Relaxed structures from a DFT study of the reaction O-H* + LaCp3 → O-La(C5H5)2* + CpH (first ligand exchange) on α-cristobalite SiO2(101) with 4.9 single silanols per nm²

They can include metastable forms, forms that only their symmetry keeps from distorting, and reference structures, such as a clean host or a free molecule. Many lattices were held, and may come from another functional. Learned potentials proposed many of the starting structures, and made any amorphous part.

A slab (15 C, 31 H, 1 La, 64 O and 32 Si atoms), relaxed in r2SCAN+rVV10 with the first 40 atoms held:
143
Lattice="12.8567 0 0 -2.0524 12.6918 0 0 0 27.5" pbc="T T F"
H 7.08 2.814 6
H 3.353 5.987 6
H -0.375 9.16 6
H 8.755 12.333 6
H 1.73 0.184 6.474
H 10.859 3.357 6.474
H 7.132 6.53 6.474
H 3.405 9.703 6.474
O 5.86 1.102 7.332
O 2.133 4.275 7.332
O 11.262 7.448 7.332
O 7.535 10.621 7.332
Si 6.589 2.542 7.355
Si 2.862 5.715 7.355
Si -0.866 8.888 7.355
Si 8.264 12.061 7.355
Si 2.254 0.294 7.843
O 9.266 0.518 7.774
Si 11.383 3.467 7.843
O 5.539 3.691 7.774
Si 7.656 6.64 7.843
O 1.812 6.864 7.774
Si 3.929 9.813 7.843
O 10.942 10.037 7.774
O 0 2.816 7.898
O 9.129 5.989 7.898
O 5.402 9.162 7.898
O 1.675 12.335 7.898
Si 5.232 0.017 8.345
O 2.383 1.84 8.29
Si 1.505 3.19 8.345
O 11.512 5.013 8.29
Si 10.634 6.363 8.345
O 7.785 8.186 8.29
Si 6.907 9.536 8.345
O 4.058 11.358 8.29
O 7.806 2.577 8.414
O 4.078 5.75 8.414
O 0.351 8.923 8.414
O 9.48 12.096 8.414
Si 9.104 1.722 8.837
O 10.41 2.672 8.87
Si 5.381 4.894 8.856
O 6.683 5.85 8.866
Si 1.649 8.066 8.859
O 2.956 9.018 8.868
Si 10.775 11.238 8.856
O -0.772 12.187 8.869
O 5.261 0.615 9.847
O 1.548 3.79 9.844
O 10.666 7.004 9.825
O 6.947 10.177 9.824
O 8.861 1.134 10.316
O 5.218 4.328 10.362
O 1.44 7.519 10.367
O 10.525 10.69 10.355
O 9.262 5.284 11.224
O 5.507 8.458 11.19
Si 4.598 0.356 11.295
O 0.145 2.093 11.289
Si 0.919 3.515 11.304
Si 10.022 6.714 11.271
Si 6.281 9.877 11.256
O 1.724 11.652 11.269
O 3.619 1.587 11.644
O -0.111 4.718 11.633
O 8.975 7.887 11.637
O 5.237 11.06 11.609
Si 9.408 1.315 11.821
Si 5.708 4.526 11.896
Si 1.924 7.692 11.907
Si 11.033 10.833 11.887
O 10.862 0.641 11.965
O -0.356 10.182 12.011
O 7.184 3.917 12.14
O 3.409 7.088 12.087
O 9.556 2.865 12.242
O 5.798 6.088 12.3
Si 4.951 7.46 12.35
O 5.759 0.308 12.432
Si 12.372 1.07 12.378
O 2.074 3.525 12.436
Si 8.741 4.255 12.369
O 11.187 6.724 12.392
O 2.015 9.243 12.358
O 7.431 9.893 12.39
Si 1.156 10.612 12.386
O -1.697 12.375 12.366
Si 5.077 12.207 12.732
O 8.355 0.557 12.787
Si 3.422 2.707 12.808
O 4.678 3.728 12.846
Si -0.356 5.852 12.764
Si 8.743 9.025 12.768
O 10.01 10.022 12.847
O 0.91 6.855 12.852
O 12.446 1.844 13.8
O 8.998 4.914 13.838
O 5.118 8.214 13.788
O 1.307 11.256 13.866
H 0.991 12.156 14.013
H 9.923 4.913 14.134
O 3.232 1.966 14.23
O -0.727 5.131 14.178
H 5.992 8.168 14.198
O 8.389 8.33 14.197
O 5.063 11.499 14.216
H 8.235 12.025 14.211
H -0.351 4.252 14.324
H 4.769 10.576 14.258
H 8.747 7.449 14.361
H 11.918 1.467 14.528
H 6.248 1.784 14.459
H 9.626 1.884 14.841
H 3.939 2.007 14.894
C 8.275 12.473 15.196
C 9.994 1.126 15.522
C 6.188 1.663 15.534
H 4.642 0.059 15.806
H 4.063 9.325 15.939
C 5.325 0.779 16.243
H 7.699 3.124 16.249
H 6.737 9.027 16.251
C 8.646 11.816 16.386
C 6.958 2.37 16.478
H 8.955 10.783 16.464
La 5.81 12.317 16.613
C 4.658 9.695 16.766
C 10.16 1.284 16.918
C 6.054 9.514 16.938
C 10.583 0.047 17.45
H 9.988 2.194 17.478
C 5.569 0.955 17.62
C 6.591 1.921 17.766
C 4.16 10.366 17.899
H 3.127 10.636 18.069
C 6.41 10.067 18.186
H 5.068 0.436 18.426
H 8.76 12.541 18.49
H 7.403 10.077 18.615
H 6.989 2.287 18.704
C 5.244 10.609 18.774
H 5.184 11.089 19.744

A slab (15 C, 31 H, 1 La, 64 O and 32 Si atoms), relaxed in r2SCAN+rVV10 with the first 40 atoms held:
143
Lattice="12.8567 0 0 -2.0524 12.6918 0 0 0 27.5" pbc="T T F"
H 7.08 2.814 6
H 3.353 5.987 6
H -0.375 9.16 6
H 8.755 12.333 6
H 1.73 0.184 6.474
H 10.859 3.357 6.474
H 7.132 6.53 6.474
H 3.405 9.703 6.474
O 5.86 1.102 7.332
O 2.133 4.275 7.332
O 11.262 7.448 7.332
O 7.535 10.621 7.332
Si 6.589 2.542 7.355
Si 2.862 5.715 7.355
Si -0.866 8.888 7.355
Si 8.264 12.061 7.355
Si 2.254 0.294 7.843
O 9.266 0.518 7.774
Si 11.383 3.467 7.843
O 5.539 3.691 7.774
Si 7.656 6.64 7.843
O 1.812 6.864 7.774
Si 3.929 9.813 7.843
O 10.942 10.037 7.774
O 0 2.816 7.898
O 9.129 5.989 7.898
O 5.402 9.162 7.898
O 1.675 12.335 7.898
Si 5.232 0.017 8.345
O 2.383 1.84 8.29
Si 1.505 3.19 8.345
O 11.512 5.013 8.29
Si 10.634 6.363 8.345
O 7.785 8.186 8.29
Si 6.907 9.536 8.345
O 4.058 11.358 8.29
O 7.806 2.577 8.414
O 4.078 5.75 8.414
O 0.351 8.923 8.414
O 9.48 12.096 8.414
Si 9.104 1.722 8.838
Si 5.381 4.89 8.849
O 10.41 2.674 8.866
O 6.679 5.851 8.865
Si 1.651 8.067 8.861
O 2.955 9.019 8.865
Si 10.775 11.239 8.853
O -0.773 12.188 8.867
O 5.262 0.622 9.841
O 1.545 3.801 9.838
O 10.677 7.015 9.819
O 6.919 10.176 9.828
O 8.874 1.138 10.317
O 5.219 4.274 10.333
O 1.465 7.521 10.374
O 10.527 10.684 10.351
O 9.244 5.315 11.204
Si 4.627 0.382 11.305
O 0.141 2.112 11.293
Si 0.915 3.534 11.295
Si 10.018 6.735 11.258
O 5.473 8.538 11.268
Si 6.265 9.952 11.285
O 1.762 11.67 11.304
O 3.61 1.602 11.623
O -0.118 4.734 11.621
O 8.979 7.916 11.616
O 5.282 11.169 11.649
Si 9.413 1.344 11.821
Si 5.723 4.514 11.852
Si 1.94 7.696 11.917
Si 11.053 10.834 11.874
O 10.867 0.654 11.972
O -0.332 10.193 11.985
O 7.195 3.901 12.12
O 3.418 7.083 12.133
O 9.605 2.907 12.2
O 5.824 6.09 12.165
Si 8.748 4.267 12.341
O -1.685 12.38 12.344
O 5.775 0.395 12.439
Si 12.38 1.07 12.367
O 2.077 3.556 12.419
O 11.178 6.735 12.386
Si 4.971 7.448 12.36
O 2.021 9.244 12.377
O 7.453 9.933 12.39
Si 1.175 10.621 12.396
Si 8.753 9.05 12.749
O 8.361 0.654 12.814
Si 3.427 2.731 12.773
O 4.684 3.751 12.828
Si -0.361 5.867 12.751
O 0.907 6.863 12.85
O 10.038 10.024 12.846
Si 5.078 12.27 12.837
O 12.472 1.822 13.808
O 8.991 4.929 13.817
O 5.205 8.018 13.866
O 1.268 11.251 13.891
H 1.053 12.187 13.996
H 9.918 4.942 14.104
H 6.126 8.239 14.068
H 8.229 11.903 14.131
O 3.242 1.993 14.206
O -0.728 5.142 14.168
O 8.392 8.335 14.177
H -0.353 4.262 14.305
H 8.709 7.431 14.296
O 5.017 11.638 14.289
H 6.13 1.928 14.507
H 12.052 1.371 14.556
H 3.898 2.155 14.897
H 9.903 1.715 15.05
C 8.244 12.207 15.169
H 4.041 9.875 15.418
C 6.153 1.783 15.581
C 10.105 0.836 15.653
H 4.473 0.352 15.953
H 7.898 3.02 16.184
H 8.563 10.286 16.233
C 5.276 0.967 16.342
H 3.529 8.463 16.258
H 6.204 8.53 16.293
C 8.396 11.355 16.281
La 5.66 12.266 16.328
C 4.094 9.395 16.411
C 7.1 2.343 16.463
C 5.488 9.113 16.856
C 10.159 0.794 17.068
C 3.529 10.217 17.517
H 2.52 10.61 17.525
C 8.309 12.144 17.454
C 5.681 1.04 17.694
H 10.056 1.641 17.733
C 6.814 1.88 17.768
C 5.688 9.675 18.074
H 5.2 0.545 18.528
C 4.468 10.365 18.486
H 8.417 11.788 18.471
H 7.35 2.148 18.67
H 6.598 9.623 18.659
H 4.345 10.899 19.421

A slab (15 C, 31 H, 1 La, 64 O and 32 Si atoms), relaxed in r2SCAN+rVV10 with the first 40 atoms held:
143
Lattice="12.8567 0 0 -2.0524 12.6918 0 0 0 27.5" pbc="T T F"
H 7.08 2.814 6
H 3.353 5.987 6
H -0.375 9.16 6
H 8.755 12.333 6
H 1.73 0.184 6.474
H 10.859 3.357 6.474
H 7.132 6.53 6.474
H 3.405 9.703 6.474
O 5.86 1.102 7.332
O 2.133 4.275 7.332
O 11.262 7.448 7.332
O 7.535 10.621 7.332
Si 6.589 2.542 7.355
Si 2.862 5.715 7.355
Si -0.866 8.888 7.355
Si 8.264 12.061 7.355
Si 2.254 0.295 7.843
O 9.267 0.518 7.773
Si 11.383 3.467 7.843
O 5.539 3.691 7.773
Si 7.656 6.64 7.843
O 1.812 6.864 7.773
Si 3.929 9.813 7.843
O 10.941 10.037 7.773
O 0 2.816 7.898
O 9.129 5.989 7.898
O 5.402 9.162 7.898
O 1.675 12.335 7.898
Si 5.232 0.017 8.345
O 2.383 1.84 8.29
Si 1.505 3.19 8.345
O 11.512 5.013 8.29
Si 10.634 6.363 8.345
O 7.785 8.186 8.29
Si 6.907 9.536 8.345
O 4.058 11.358 8.29
O 7.806 2.577 8.414
O 4.078 5.75 8.414
O 0.351 8.923 8.414
O 9.481 12.096 8.414
Si 9.104 1.722 8.837
O 10.41 2.672 8.868
Si 5.381 4.893 8.855
O 6.682 5.85 8.864
Si 1.649 8.066 8.859
O 2.956 9.018 8.866
Si 10.775 11.238 8.855
O -0.772 12.187 8.867
O 5.26 0.615 9.847
O 1.548 3.791 9.843
O 10.667 7.004 9.824
O 6.948 10.178 9.822
O 8.862 1.134 10.316
O 5.219 4.327 10.36
O 1.446 7.517 10.367
O 10.524 10.685 10.352
O 9.27 5.279 11.221
O 5.514 8.455 11.187
Si 4.6 0.355 11.296
O 0.151 2.088 11.284
Si 0.921 3.513 11.303
Si 10.026 6.712 11.27
Si 6.285 9.876 11.254
O 1.728 11.65 11.271
O 3.62 1.585 11.648
O -0.11 4.713 11.633
O 8.976 7.882 11.639
O 5.238 11.056 11.606
Si 9.413 1.313 11.819
Si 5.713 4.523 11.893
Si 1.93 7.689 11.906
Si 11.036 10.827 11.882
O 10.869 0.64 11.956
O -0.352 10.176 11.998
O 7.189 3.912 12.131
O 3.418 7.088 12.087
O 9.561 2.862 12.244
O 5.806 6.085 12.299
Si 4.96 7.458 12.348
O 5.764 0.309 12.429
Si 12.379 1.064 12.373
O 2.078 3.526 12.432
Si 8.745 4.252 12.366
O 11.193 6.723 12.387
O 2.019 9.241 12.357
O 7.436 9.893 12.388
Si 1.157 10.607 12.384
O -1.691 12.369 12.357
Si 5.08 12.204 12.729
O 8.361 0.551 12.784
Si 3.425 2.709 12.808
O 4.683 3.727 12.843
Si -0.352 5.849 12.763
O 0.917 6.848 12.848
Si 8.746 9.021 12.767
O 10.016 10.014 12.843
O 12.457 1.836 13.796
O 8.995 4.915 13.835
O 5.132 8.213 13.785
O 1.3 11.247 13.867
H 0.976 12.145 14.018
H 9.918 4.915 14.137
O 3.236 1.977 14.236
O -0.726 5.135 14.179
H 6.012 8.178 14.187
O 8.385 8.33 14.198
H 4.775 10.566 14.245
O 5.061 11.492 14.21
H 8.211 11.969 14.164
H -0.337 4.265 14.342
H 6.306 1.799 14.425
H 8.741 7.449 14.367
H 11.936 1.455 14.527
H 9.687 1.835 14.84
H 3.947 2.022 14.894
C 8.273 12.399 15.156
C 10.041 1.057 15.506
C 6.248 1.687 15.501
H 4.667 0.121 15.791
H 4.097 9.301 15.901
C 5.364 0.833 16.22
H 7.794 3.12 16.201
C 8.633 11.712 16.331
C 7.036 2.385 16.437
H 6.738 8.992 16.388
H 8.906 10.667 16.391
La 5.816 12.309 16.6
C 4.642 9.695 16.75
C 10.226 1.188 16.901
C 6.022 9.51 17.016
C 8.561 12.621 17.41
H 10.091 2.095 17.477
C 5.613 1.018 17.595
C 6.659 1.959 17.73
C 4.08 10.407 17.828
H 3.042 10.693 17.921
C 6.305 10.1 18.266
H 5.1 0.518 18.406
H 8.794 12.4 18.444
H 7.066 2.326 18.665
H 7.269 10.117 18.756
C 5.108 10.668 18.763
H 4.992 11.18 19.711

A slab (15 C, 31 H, 1 La, 64 O and 32 Si atoms), relaxed in r2SCAN+rVV10 with the first 40 atoms held:
143
Lattice="12.8567 0 0 -2.0524 12.6918 0 0 0 27.5" pbc="T T F"
H 7.08 2.814 6
H 3.353 5.987 6
H -0.375 9.16 6
H 8.755 12.333 6
H 1.73 0.184 6.474
H 10.859 3.357 6.474
H 7.132 6.53 6.474
H 3.405 9.703 6.474
O 5.86 1.102 7.332
O 2.133 4.275 7.332
O 11.262 7.448 7.332
O 7.535 10.621 7.332
Si 6.589 2.542 7.355
Si 2.862 5.715 7.355
Si -0.866 8.888 7.355
Si 8.264 12.061 7.355
Si 2.254 0.295 7.843
O 9.267 0.518 7.773
Si 11.383 3.467 7.843
O 5.539 3.691 7.773
Si 7.656 6.64 7.843
O 1.812 6.864 7.773
Si 3.929 9.813 7.843
O 10.941 10.037 7.773
O 0 2.816 7.898
O 9.129 5.989 7.898
O 5.402 9.162 7.898
O 1.675 12.335 7.898
Si 5.232 0.017 8.345
O 2.383 1.84 8.29
Si 1.505 3.19 8.345
O 11.512 5.013 8.29
Si 10.634 6.363 8.345
O 7.785 8.186 8.29
Si 6.907 9.536 8.345
O 4.058 11.358 8.29
O 7.806 2.577 8.414
O 4.078 5.75 8.414
O 0.351 8.923 8.414
O 9.481 12.096 8.414
Si 9.104 1.723 8.838
O 10.41 2.672 8.868
Si 5.38 4.895 8.857
O 6.683 5.85 8.865
Si 1.645 8.065 8.855
O 2.956 9.013 8.868
Si 10.776 11.239 8.853
O -0.772 12.188 8.866
O 5.264 0.614 9.847
O 1.559 3.792 9.841
O 10.666 7.009 9.822
O 6.962 10.147 9.836
O 8.865 1.14 10.32
O 10.535 10.686 10.349
O 5.212 4.349 10.371
O 1.402 7.51 10.353
O 9.274 5.281 11.214
O 5.512 8.459 11.241
Si 4.617 0.334 11.299
O 0.159 2.083 11.269
Si 0.932 3.504 11.299
Si 10.031 6.713 11.271
Si 6.32 9.862 11.281
O 1.769 11.617 11.27
O -0.104 4.698 11.632
O 5.284 11.061 11.606
O 3.619 1.548 11.66
O 8.984 7.879 11.654
Si 9.422 1.324 11.821
Si 5.703 4.523 11.907
Si 1.914 7.656 11.883
Si 11.056 10.832 11.875
O 10.877 0.648 11.952
O 3.395 7.018 11.993
O -0.332 10.178 11.986
O 7.187 3.927 12.125
O 9.563 2.873 12.249
Si 4.908 7.443 12.347
O -1.671 12.377 12.347
O 5.786 0.302 12.427
Si 12.39 1.065 12.364
O 2.086 3.504 12.431
Si 8.744 4.262 12.362
O 5.766 6.075 12.37
O 11.204 6.711 12.381
O 2.029 9.201 12.351
O 7.463 9.867 12.419
Si 1.182 10.578 12.379
Si 5.106 12.204 12.727
O 8.373 0.567 12.792
Si 3.427 2.679 12.812
O 4.689 3.693 12.847
Si -0.353 5.829 12.764
Si 8.79 9.011 12.802
O 10.037 10.037 12.839
O 0.921 6.823 12.853
O 12.467 1.842 13.786
O 8.975 4.937 13.829
O 5.017 8.272 13.75
O 1.331 11.21 13.865
H 0.997 12.102 14.023
H 9.895 4.961 14.137
H 8.232 11.969 14.136
O 3.238 1.955 14.245
O -0.727 5.106 14.175
H 4.933 10.514 14.19
O 5.084 11.473 14.199
H -0.377 4.214 14.308
H 8.605 7.371 14.305
O 8.603 8.334 14.26
H 11.956 1.452 14.519
H 6.249 1.719 14.462
H 4.899 7.819 14.592
H 9.698 1.818 14.869
H 3.951 1.999 14.9
C 8.292 12.378 15.137
C 10.054 1.026 15.518
C 6.223 1.609 15.539
H 3.809 9.528 15.847
H 4.649 0.047 15.877
H 6.488 8.976 15.886
H 7.79 3.043 16.19
C 5.363 0.753 16.284
H 8.933 10.619 16.326
C 8.653 11.664 16.296
C 7.039 2.308 16.45
La 5.839 12.24 16.586
C 5.897 9.417 16.682
C 4.508 9.719 16.655
C 10.238 1.125 16.916
C 8.577 12.547 17.396
H 10.099 2.018 17.513
C 5.658 0.937 17.652
C 6.705 1.881 17.754
C 6.396 9.821 17.937
C 4.164 10.313 17.884
H 3.175 10.645 18.167
H 7.419 9.719 18.273
H 8.81 12.302 18.425
H 5.17 0.439 18.479
H 7.142 2.248 18.674
C 5.334 10.392 18.674
H 5.395 10.781 19.683

A slab (15 C, 31 H, 1 La, 64 O and 32 Si atoms), relaxed in r2SCAN+rVV10 with the first 40 atoms held:
143
Lattice="12.8567 0 0 -2.0524 12.6918 0 0 0 27.5" pbc="T T F"
H 7.08 2.814 6
H 3.353 5.987 6
H -0.375 9.16 6
H 8.755 12.333 6
H 1.73 0.184 6.474
H 10.859 3.357 6.474
H 7.132 6.53 6.474
H 3.405 9.703 6.474
O 5.86 1.102 7.332
O 2.133 4.275 7.332
O 11.262 7.448 7.332
O 7.535 10.621 7.332
Si 6.589 2.542 7.355
Si 2.862 5.715 7.355
Si -0.866 8.888 7.355
Si 8.264 12.061 7.355
Si 2.254 0.295 7.843
O 9.267 0.518 7.773
Si 11.383 3.467 7.843
O 5.539 3.691 7.773
Si 7.656 6.64 7.843
O 1.812 6.864 7.773
Si 3.929 9.813 7.843
O 10.941 10.037 7.773
O 0 2.816 7.898
O 9.129 5.989 7.898
O 5.402 9.162 7.898
O 1.675 12.335 7.898
Si 5.232 0.017 8.345
O 2.383 1.84 8.29
Si 1.505 3.19 8.345
O 11.512 5.013 8.29
Si 10.634 6.363 8.345
O 7.785 8.186 8.29
Si 6.907 9.536 8.345
O 4.058 11.358 8.29
O 7.806 2.577 8.414
O 4.078 5.75 8.414
O 0.351 8.923 8.414
O 9.481 12.096 8.414
Si 9.104 1.722 8.837
O 10.409 2.672 8.868
Si 5.381 4.893 8.855
O 6.682 5.85 8.864
Si 1.649 8.066 8.859
O 2.956 9.018 8.866
Si 10.775 11.238 8.855
O -0.772 12.187 8.866
O 5.261 0.616 9.846
O 1.548 3.793 9.842
O 10.666 7.005 9.824
O 6.945 10.177 9.823
O 8.864 1.131 10.315
O 5.218 4.327 10.361
O 1.446 7.517 10.367
O 10.524 10.685 10.352
O 9.267 5.282 11.222
O 5.518 8.454 11.195
Si 4.602 0.354 11.295
O 0.153 2.086 11.278
Si 0.922 3.512 11.301
Si 10.026 6.713 11.271
Si 6.287 9.876 11.258
O 1.734 11.647 11.269
O 3.619 1.581 11.647
O -0.112 4.71 11.633
O 8.979 7.884 11.642
O 5.24 11.055 11.614
Si 9.417 1.313 11.817
Si 5.712 4.521 11.894
Si 1.931 7.687 11.907
Si 11.04 10.827 11.881
O 10.873 0.64 11.957
O -0.349 10.175 11.993
O 7.189 3.91 12.129
O 3.419 7.087 12.085
O 9.565 2.863 12.237
O 5.806 6.083 12.302
O 5.768 0.311 12.427
Si 12.384 1.064 12.37
O 2.078 3.524 12.43
Si 8.745 4.251 12.364
O 11.194 6.722 12.387
Si 4.96 7.456 12.354
O 2.019 9.238 12.36
O 7.441 9.898 12.388
Si 1.16 10.606 12.383
O -1.685 12.37 12.355
Si 5.084 12.208 12.732
O 8.365 0.554 12.783
Si 3.424 2.705 12.807
O 4.682 3.723 12.843
Si -0.352 5.846 12.763
O 0.918 6.844 12.847
Si 8.749 9.025 12.769
O 10.021 10.017 12.845
O 12.464 1.84 13.791
O 8.995 4.909 13.836
O 5.128 8.207 13.793
O 1.298 11.25 13.864
H 0.983 12.151 14.011
H 9.918 4.907 14.138
O 3.232 1.969 14.233
O -0.727 5.131 14.179
H 6.006 8.171 14.199
O 8.389 8.337 14.202
O 5.069 11.511 14.22
H 8.246 11.993 14.215
H -0.339 4.26 14.34
H 4.774 10.588 14.271
H 6.255 1.786 14.399
H 8.752 7.461 14.379
H 11.936 1.466 14.521
H 9.669 1.872 14.793
H 3.939 2.017 14.896
C 8.29 12.46 15.191
C 10.027 1.124 15.49
C 6.212 1.697 15.478
H 4.654 0.118 15.822
H 4.117 9.337 15.938
H 7.748 3.163 16.125
C 5.348 0.846 16.226
C 7.002 2.425 16.388
H 6.77 9.055 16.375
C 8.651 11.824 16.395
H 8.944 10.788 16.495
La 5.821 12.365 16.601
C 4.675 9.738 16.776
C 10.196 1.31 16.88
C 6.062 9.567 17.016
C 10.602 0.078 17.439
H 10.04 2.235 17.42
C 5.613 1.064 17.594
C 6.647 2.023 17.695
C 4.127 10.447 17.863
H 3.088 10.725 17.976
C 6.362 10.162 18.259
H 5.118 0.575 18.422
H 8.774 12.59 18.483
H 7.062 2.415 18.615
H 7.334 10.189 18.733
C 5.17 10.72 18.778
H 5.067 11.232 19.727

A slab (15 C, 31 H, 1 La, 64 O and 32 Si atoms), relaxed in r2SCAN+rVV10 with the first 40 atoms held:
143
Lattice="12.8567 0 0 -2.0524 12.6918 0 0 0 27.5" pbc="T T F"
H 7.08 2.814 6
H 3.353 5.987 6
H -0.375 9.16 6
H 8.755 12.333 6
H 1.73 0.184 6.474
H 10.859 3.357 6.474
H 7.132 6.53 6.474
H 3.405 9.703 6.474
O 5.86 1.102 7.332
O 2.133 4.275 7.332
O 11.262 7.448 7.332
O 7.535 10.621 7.332
Si 6.589 2.542 7.355
Si 2.862 5.715 7.355
Si -0.866 8.888 7.355
Si 8.264 12.061 7.355
Si 2.254 0.294 7.843
O 9.266 0.518 7.774
Si 11.383 3.467 7.843
O 5.539 3.691 7.774
Si 7.656 6.64 7.843
O 1.812 6.864 7.774
Si 3.929 9.813 7.843
O 10.942 10.037 7.774
O 0 2.816 7.898
O 9.129 5.989 7.898
O 5.402 9.162 7.898
O 1.675 12.335 7.898
Si 5.232 0.017 8.345
O 2.383 1.84 8.29
Si 1.505 3.19 8.345
O 11.512 5.013 8.29
Si 10.634 6.363 8.345
O 7.785 8.186 8.29
Si 6.907 9.536 8.345
O 4.058 11.358 8.29
O 7.806 2.577 8.414
O 4.078 5.75 8.414
O 0.351 8.923 8.414
O 9.48 12.096 8.414
Si 9.105 1.723 8.838
O 10.411 2.671 8.868
Si 5.381 4.895 8.857
O 6.683 5.85 8.866
Si 1.646 8.066 8.855
O 2.957 9.014 8.869
Si 10.776 11.239 8.853
O -0.772 12.188 8.867
O 5.263 0.613 9.849
O 1.556 3.793 9.842
O 10.666 7.008 9.823
O 6.967 10.147 9.835
O 8.867 1.14 10.321
O 10.528 10.684 10.347
O 5.212 4.349 10.371
O 1.405 7.509 10.353
O 9.283 5.272 11.214
O 5.517 8.452 11.234
Si 4.621 0.332 11.303
O 0.168 2.078 11.276
Si 0.934 3.503 11.302
Si 10.034 6.708 11.271
Si 6.325 9.856 11.28
O 1.772 11.615 11.272
O -0.104 4.694 11.639
O 5.286 11.052 11.604
O 3.625 1.544 11.672
O 8.983 7.869 11.657
Si 9.427 1.317 11.821
O 10.883 0.641 11.948
Si 5.707 4.52 11.906
Si 1.919 7.654 11.882
Si 11.057 10.825 11.87
O 3.4 7.017 11.991
O -0.331 10.167 11.968
O 7.191 3.922 12.12
O 9.566 2.865 12.255
Si 4.915 7.44 12.344
O 2.033 9.2 12.35
O -1.664 12.368 12.346
O 5.793 0.294 12.428
Si 12.396 1.056 12.365
O 2.093 3.509 12.429
Si 8.748 4.256 12.362
O 5.771 6.071 12.371
O 11.207 6.71 12.381
O 7.467 9.861 12.419
Si 1.179 10.573 12.373
Si 5.113 12.194 12.727
O 8.382 0.554 12.79
Si 3.43 2.682 12.819
O 4.695 3.691 12.848
Si -0.349 5.829 12.767
Si 8.793 9.005 12.803
O 10.041 10.029 12.836
O 0.926 6.822 12.851
O 5.027 8.27 13.746
O 12.47 1.825 13.792
O 8.972 4.933 13.829
O 1.31 11.202 13.863
H 0.946 12.081 14.022
H 9.891 4.959 14.142
O -0.725 5.118 14.183
H 4.953 10.497 14.183
O 5.092 11.458 14.196
H 8.244 11.982 14.153
O 3.226 1.98 14.259
H -0.356 4.237 14.336
H 8.599 7.369 14.309
O 8.61 8.332 14.263
H 6.301 1.728 14.423
H 11.955 1.435 14.521
H 4.942 7.812 14.589
H 9.681 1.828 14.878
H 3.96 1.967 14.893
C 8.292 12.394 15.153
C 10.036 1.039 15.53
C 6.235 1.599 15.497
H 4.673 0.008 15.748
H 3.847 9.49 15.847
H 6.536 8.984 15.886
C 5.356 0.722 16.194
H 7.752 3.045 16.233
H 8.943 10.643 16.347
C 8.654 11.685 16.314
C 7.001 2.297 16.451
La 5.83 12.235 16.583
C 5.937 9.415 16.682
C 4.542 9.692 16.655
C 10.207 1.141 16.93
C 8.557 12.567 17.414
H 10.052 2.032 17.525
C 5.59 0.891 17.575
C 6.618 1.848 17.734
C 6.428 9.826 17.938
C 4.187 10.278 17.884
H 3.192 10.59 18.17
H 7.453 9.742 18.275
H 5.073 0.377 18.374
H 8.783 12.325 18.445
H 7.008 2.209 18.677
C 5.355 10.377 18.675
H 5.409 10.765 19.685

A slab (16 H, 64 O and 32 Si atoms), relaxed in r2SCAN+rVV10 with the first 40 atoms held:
112
Lattice="12.8567 0 0 -2.0524 12.6918 0 0 0 27.5" pbc="T T F"
H 7.08 2.814 6
H 3.353 5.987 6
H -0.375 9.16 6
H 8.755 12.333 6
H 1.73 0.184 6.474
H 10.859 3.357 6.474
H 7.132 6.53 6.474
H 3.405 9.703 6.474
O 5.86 1.102 7.332
O 2.133 4.275 7.332
O 11.262 7.448 7.332
O 7.535 10.621 7.332
Si 6.589 2.542 7.355
Si 2.862 5.715 7.355
Si -0.866 8.888 7.355
Si 8.264 12.061 7.355
Si 2.254 0.294 7.843
O 9.266 0.518 7.774
Si 11.383 3.467 7.843
O 5.539 3.691 7.774
Si 7.656 6.64 7.843
O 1.812 6.864 7.774
Si 3.929 9.813 7.843
O 10.942 10.037 7.774
O 0 2.816 7.898
O 9.129 5.989 7.898
O 5.402 9.162 7.898
O 1.675 12.335 7.898
Si 5.232 0.017 8.345
O 2.383 1.84 8.29
Si 1.505 3.19 8.345
O 11.512 5.013 8.29
Si 10.634 6.363 8.345
O 7.785 8.186 8.29
Si 6.907 9.536 8.345
O 4.058 11.358 8.29
O 7.806 2.577 8.414
O 4.078 5.75 8.414
O 0.351 8.923 8.414
O 9.48 12.096 8.414
Si 9.102 1.719 8.846
O 10.411 2.669 8.867
Si 5.381 4.894 8.851
O 6.681 5.851 8.866
Si 1.651 8.067 8.857
O 2.955 9.02 8.867
Si 10.776 11.239 8.852
O -0.773 12.19 8.869
O 5.269 0.635 9.834
O 1.546 3.793 9.845
O 10.678 7.014 9.819
O 6.921 10.182 9.823
O 8.869 1.14 10.332
O 5.21 4.312 10.349
O 10.536 10.68 10.349
O 1.455 7.507 10.362
O 9.275 5.292 11.204
O 5.497 8.508 11.25
Si 4.628 0.384 11.289
O 0.126 2.116 11.294
Si 0.916 3.531 11.304
Si 10.026 6.726 11.26
Si 6.278 9.927 11.279
O 1.761 11.675 11.28
O 3.614 1.601 11.617
O -0.103 4.736 11.643
O 8.98 7.9 11.618
O 5.26 11.124 11.647
Si 9.41 1.323 11.843
Si 5.725 4.534 11.869
Si 1.949 7.691 11.898
Si 11.058 10.818 11.874
O 10.87 0.646 11.976
O -0.321 10.192 11.994
O 7.196 3.914 12.104
O 3.426 7.072 12.094
O 9.58 2.882 12.238
O 5.824 6.096 12.248
Si 8.75 4.263 12.348
O 2.048 9.247 12.326
O -1.68 12.368 12.344
O 5.783 0.392 12.418
Si 12.384 1.054 12.356
O 2.076 3.53 12.435
O 11.191 6.742 12.382
Si 4.965 7.461 12.374
O 7.464 9.927 12.377
Si 1.193 10.615 12.374
O 8.382 0.582 12.838
Si 3.44 2.726 12.769
O 4.689 3.75 12.835
Si -0.35 5.882 12.762
O 0.92 6.877 12.848
Si 8.754 9.035 12.755
O 10.045 10.008 12.842
Si 5.075 12.255 12.8
O 12.502 1.795 13.806
O 8.974 4.952 13.81
O 5.116 8.115 13.852
O 1.348 11.226 13.869
H 1.171 12.163 14.013
H 9.885 4.93 14.14
O 3.29 1.972 14.207
O -0.718 5.179 14.187
H 6.016 8.242 14.183
O 8.394 8.33 14.177
H 8.716 7.433 14.32
O 4.966 11.617 14.279
H -0.302 4.328 14.367
H 4.375 10.868 14.401
H 12.412 1.249 14.591
H 3.981 2.141 14.851
